Calculated properties

CaLaScO4 in I4mm
functional: HSE06 hybrid DFT
calculated VBM–CBM gap: 3.96 eV

ZrMoSiGe in Pmmm, at 6 GPa
functional: r2SCAN meta-GGA
N(E) within ~0.2 eV of EF: 0.500 states/eV per atom
mean carrier speed at the Fermi energy: 5.938 10⁵ m/s

CuC2N2Te2 in C2/m, monoclinic
functional: PBE+D3(BJ)
formation enthalpy: 0.48 eV per atom

Al2TeSe in R3m, rhombohedral
functional: PBE+D3(BJ)
mean atomic volume: 27.4 Å^3/atom

Sn5Ge3 in Cm, Cm order with 62% unlike pairs
functional: DFT (PBEsol)
mean atomic volume: 30.1 Å^3/atom

LiNbS3 in R-3, rhombohedral, +1.5% [1-100] uniaxial strain
functional: PET-OMat-S (machine-learned potential)
mean atomic volume: 20.2 Å^3/atom

Ba3ZrTi2O9 in Pmm2, orthorhombic, external pressure of 16 GPa
functional: GLLB-SC
remark: doubtful
reciprocal of the direction-averaged inverse hole effective mass: 1.565 m₀

CoRh4Al5 in P4/m, tetragonal, external pressure of 5 GPa
functional: DFT (PBEsol)
mean atomic volume: 12.5 Å^3/atom

ScV2N2I in P-6m2
functional: SCAN
mean atomic volume: 13.9 Å^3/atom

HfZrW2S8 in C2/m, monoclinic
functional: DFT (PBEsol)
N(E) within ~0.4 eV of EF: 0.472 states/eV per atom

Ti6AgAu in P4/mmm, P4/mmm order with 67% unlike pairs
functional: r2SCAN meta-GGA
N(E) within ~0.4 eV of EF: 1.382 states/eV per atom
energy relative to the Fm-3m ordering: 14.25 meV/atom

NaY2Zn8In in Pmm2, orthorhombic, +1.6% [001] uniaxial strain
functional: DFT (PBE)
N(E) within ~0.4 eV of EF: 0.481 states/eV per atom
E(ε) − E(0): 1.180 meV/atom
uniaxial stress σ (positive in tension): 1.234 GPa